DFT-r2SCAN run on Sr2RuNbO6 in I4/m, No. 87, 99Ru Mössbauer spectrum finished: isomer shift at Ru nuclei with respect to a metallic Ru absorber = -0.51 mm/s, eQV_zz(Ru) = -0.39 mm/s, EFG Vzz (Ru) = -5.04 ×10²¹ V/m², (Vxx − Vyy)/Vzz at the Ru site = 0.00
r²SCAN+rVV10 run on NaCl-type TlBr finished: electron effective mass = 0.33 m₀; vs experimental value: TlBr (phase not stated): electron mass 0.525 m_e (polaron mass, at 5 K or lower, cyclotron resonance)
r²SCAN + spin-orbit coupling run on BaCa2F8 in C2/m, No. 12 finished: energy separation of the spin-split valence bands = 0.00 meV, spin-splitting coefficient αVB = 0.00 eV Å, conduction-band spin splitting Δc = 0.00 meV, spin-splitting strength α in the conduction band = 0.00 eV Å
DFT-r2SCAN run on Cu2Zn7Ga2 in C2/m finished: spectral width of the indefinite-permittivity range = 0.00 eV, average interband ε₂ between 800 and 2500 nm = 79
DFT-r2SCAN run on SrRh3B2 in P6/mmm finished: EFG Vzz (B) = 0.15 ×10²¹ V/m², (Vxx − Vyy)/Vzz at the B site = 0.00, absolute value of eQV_zz/h at the boron nucleus = 0.151 MHz, highest nuclear quadrupole resonance frequency of boron = 0.075 MHz
r²SCAN+rVV10 run on C4H8Br4O2Sn in Pbcn, No. 60 finished: G = 7.4 GPa, E = 19.2 GPa, ν = 0.30, calculated density = 3.24 g/cm3, bulk modulus under hydrostatic loading = 15.3 GPa, Ranganathan–Ostoja-Starzewski anisotropy index = 0.25
DFT-r2SCAN run on Co3GaAl2 in P4/mmm, No. 123 finished: reflectance (λ = 450 nm) = 41 %, reflectance (λ = 550 nm) = 51 %, reflectance (λ = 633 nm) = 54 %, reflectance (λ = 650 nm) = 54 %
r²SCAN+rVV10 run on Cs2Mg2InCl7 in I4/mmm, No. 139 finished: cell volume per atom = 27.8 Å^3/atom
r²SCAN+rVV10 run on 1T-CrSe2 finished: ρλ product along the least favorable axis = 24.5 ×10⁻¹⁶ Ω m², spin polarisation of the current = 35 %
DFT-r2SCAN run on Zr3Ni2CuAl3 in P-62m, No. 189 finished: electron occupation of the 3p subshell per aluminum atom = 2.5, Al 3p-band center vs. EF (occupied states) = -3.10 eV
r²SCAN+rVV10 run on C20H14O2 in P-1, No. 2 finished: formation energy relative to the convex hull = 198 meV per atom, cohesion energy = 5.42 eV per atom, calculated density = 1.43 g/cm3
DFT-r2SCAN run on Y2ZnGa3 in Imm2, No. 44 finished: average Y Bader charge = 1.60 e, average Zn Bader charge = -0.60 e, average Ga Bader charge = -0.87 e